Calculated properties

When Y4Ni3RuGa [Cm] is calculated with r²SCAN, the volume per atom is 19.5 Å^3/atom.
When MnPd2Al4 [C2/m] is calculated with r²SCAN, the volume per atom is 15.4 Å^3/atom.
When Pb2SnS3 [Immm] is calculated with GGA-PBEsol, the volume per atom is 25.1 Å^3/atom.
When NbSi [#198] is calculated with PET-MAD-S 1.6 (machine-learned potential), the volume per atom is 15.8 Å^3/atom.